First-principles data

Crystal & Case & Functional & Remark & Thermochemical onset at 0 K [eV] \\
\hline
gas-phase dissociative ionization e⁻ + SnCl(NMe2)2 → SnCl(NMe2)⁺ + NMe2 + 2 e⁻ & - & PBE0-D3(BJ)//ωB97X-D3(BJ) & not checked against measurements; a structure keeps a stray imaginary mode & 8.45 \\
gas-phase dissociative ionization e⁻ + HfCp(NMe2)2 → HfCp(NMe2)⁺ (rearranged) + NMe2 + 2 e⁻ & - & ωB97M-V//ωB97X-D3(BJ) & not checked against measurements & 9.41 \\
gas-phase dissociative electron attachment e⁻ + RuMeF → RuMe⁻ + F & - & B2GP-PLYP-D3(BJ)//ωB97X-D3(BJ) & not checked against measurements & 3.93 \\
gas-phase dissociative ionization e⁻ + ZrCp2Cl2 → ZrCpCl2 + Cp⁺ + 2 e⁻ & - & B2GP-PLYP-D3(BJ)//ωB97X-D3(BJ) & not checked against measurements & 12.17 \\
the gas-phase ion-pair formation e⁻ + GeH2Et2 → GeH2Et⁻ + C2H5⁺ + e⁻ & - & B2GP-PLYP-D3(BJ)//ωB97X-D3(BJ) & not checked against measurements & 9.87 \\
electron-induced loss of a singly charged hydrogen cation from gas-phase PH2F leaving neutral PHF and 2 free electrons & - & B2GP-PLYP-D3(BJ)//ωB97X-D3(BJ) & not checked against measurements & 16.79 \\
the gas-phase dissociative electron attachment e⁻ + GaF2I → GaF2 + I⁻ & - & PBE0-D3(BJ)//ωB97X-D3(BJ) & not checked against measurements & -0.05 \\
electron-induced loss of a singly charged oxygen cation from gas-phase CrOBr leaving neutral CrBr and 2 free electrons & - & ωB97M-V//ωB97X-D3(BJ) & not checked against measurements & 18.37 \\
dissociative electron attachment to gas-phase HfCl2(OH) yielding HfCl(OH)⁻ + Cl & - & CCSD(T)//ωB97X-D3(BJ) & not checked against measurements & 4.27 \\
gas-phase dissociative electron attachment e⁻ + HfF(NMe2)2 → HfF(NMe2) + NMe2⁻ & - & PBE0-D3(BJ)//ωB97X-D3(BJ) & not checked against measurements & 3.47 \\
gas-phase dissociative electron attachment e⁻ + MeNHNH2 → CH3NHNH + H⁻ & parent molecule: methylhydrazine & r²SCAN-D4//ωB97X-D3(BJ) & not checked against measurements & 2.50 \\
gas-phase ion-pair dissociation e⁻ + GeH2F2 → GeH2F⁺ + F⁻ + e⁻ & - & r²SCAN-D4//ωB97X-D3(BJ) & not checked against measurements & 10.54 \\
gas-phase dissociative ionization e⁻ + WCp(CO) → W(CO) + Cp⁺ + 2 e⁻ & - & B2GP-PLYP-D3(BJ)//ωB97X-D3(BJ) & not checked against measurements; a ground state's spin is unsure & 12.99 \\
dissociative (e,2e) reaction of gas-phase CdI leading to I⁺ and atomic Cd & - & CCSD(T)//ωB97X-D3(BJ) & not checked against measurements & 11.12 \\
gas-phase dissociative ionization e⁻ + AlCl2(StBu) → AlCl2 + StBu⁺ (rearranged) + 2 e⁻ & - & ωB97M-V//ωB97X-D3(BJ) & not checked against measurements & 10.20 \\
dissociative electron attachment to gas-phase YCl3 yielding Cl⁻ and YCl2 & - & PBE0-D3(BJ)//ωB97X-D3(BJ) & not checked against measurements & 1.72 \\
dissociative electron attachment to gas-phase TaF5(OH2) yielding F⁻ and TaF4(OH2) & - & r²SCAN-D4//ωB97X-D3(BJ) & not checked against measurements & 3.07 \\
gas-phase dissociative ionization e⁻ + MeCHO → HCO + CH3⁺ + 2 e⁻ & parent molecule: acetaldehyde & B2GP-PLYP-D3(BJ)//ωB97X-D3(BJ) & this method's mean absolute error is over its lab check's limit & 13.25 \\
gas-phase dissociative ionization e⁻ + TeMe → Te + CH3⁺ + 2 e⁻ & - & CCSD(T)//ωB97X-D3(BJ) & not checked against measurements & 12.00 \\
formation of the HfCl3⁺/OAc⁻ ion pair in electron collisions with free HfCl3(OAc) molecules & - & ωB97M-V//ωB97X-D3(BJ) & not checked against measurements & 10.31 \\
gas-phase dissociative ionization e⁻ + Si2 → Si⁺ + Si + 2 e⁻ & parent molecule: disilicon & CCSD(T)//ωB97X-D3(BJ) & not checked against measurements & 11.33 \\
the gas-phase dissociative electron attachment e⁻ + AsI → As⁻ + I & - & PBE0-D3(BJ)//ωB97X-D3(BJ) & not checked against measurements & 1.43 \\
dissociative electron attachment to gas-phase Te(SiH3)Cl forming SiH3⁻ and TeCl & - & B2GP-PLYP-D3(BJ)//ωB97X-D3(BJ) & not checked against measurements & 1.28 \\
gas-phase dissociative ionization e⁻ + RuCpEt(CO)2 → RuCp(CO)2 + C2H5⁺ + 2 e⁻ & - & ωB97M-V//ωB97X-D3(BJ) & not checked against measurements & 10.20 \\